PET-OMAD-S+D3(BJ) (machine-learned potential) predicts that InSbSe2Te (space group R3m) (fixed BiSbSe2Te cell) (remark: without LO-TO splitting) has a maximum zone-center phonon frequency (no LO-TO splitting) of 186 cm-1.
revPBE predicts that TiAl3O6 (space group R3) ((0001)-plane biaxial strain: +2.25%) has a DOS near E_F (about ±0.2 eV) of 0.439 states/eV per atom, a spin polarization ratio near the Fermi energy of 100 % and a maximum site-projected spin moment of 0.778 μ_B.
GFN1-xTB (tight binding) gives InGaAlAs3 (space group P3m1) (uniaxial strain ε = +0.75% along [11-20]) (remark: without LO-TO splitting) a maximum zone-center phonon frequency (no LO-TO splitting) of 325 cm-1.
HSE06@PBE gives CdHg2Te3 (space group C2) a calculated band gap E_g of 0.76 eV.
Stillinger-Weber (force field) predicts that Cd2Hg6S5Se3 (space group P3m1) has a c44 of 22.53 GPa.
LAK predicts that NbW2S6 (space group P-3m1) (P = 3 GPa) has a DOS near E_F (about ±0.2 eV) of 0.407 states/eV per atom.
DFT (PBE) predicts that In2GaAlAs4 (space group Pm) (-1.5% biaxial strain in the (100) plane) has a first-shell Al bond distance (max.) of 2.512 Å and a (100) out-of-plane strain of 0.718 %.
r2SCAN meta-GGA predicts that a sheet of WMoSe4 has an ionization potential of 5.43 eV.